Simulation summary

| Compound | Space group | Case | Functional | Remark | Net magnetic moment [μB/atom] |
|---|---|---|---|---|---|
| Ca$_3$NiMnO$_6$ | R$\bar{3}$c | (11$\bar{2}$0) in-plane biaxial strain of -1.2% | PBEsol+U | not the ground state | 0.5 |
| Zr$_2$Mo$_2$CrC$_5$ | R3m | -2% strain applied along the [0001] axis | HSE06 | - | 0.2 |
| Cr$_7$Ga | I4/mmm | - | PBEsol | doubtful | 0.3 |
| Ti$_2$MnFe | Pm$\bar{3}$m | - | PBEsol | - | 0.1 |
| FrCrF$_6$ | R$\bar{3}$m | alternating spin-up and spin-down (10$\bar{1}$0) planes | PBEsol | - | 0.0 |
| Fe$_3$Al$_4$ | C2/m | - | r²SCAN | - | 0.0 |
| Co$_4$V$_2$Si$_3$Ge | Amm2 | - | HSE06 | - | 0.6 |
| iron vanadate | C2/m | - | HSE06 | not the ground state | 0.8 |